Calculated properties

formula & system & theory & average Si–Si bond distance to the substrate before the kick [Å] & mean internal Si-Cl bond length of the group before the kick [Å] & initial net Bader charge of the group [e] \\
\hline
initially bare Si(100), with buckled dimers (p(2×2)), then modified (added Cl: 8.5 per nm²) & recoil ejection of SiCl2 from the surface, kick along the outward normal to the group SiCl2 as a whole, which has 2 Si-Si bonds to the surface and whose Si lies 3.57 Å below the highest atom, 1.18 nm² cell at 0 K & r2SCAN meta-GGA & 2.34 & 2.05 & -0.33 \\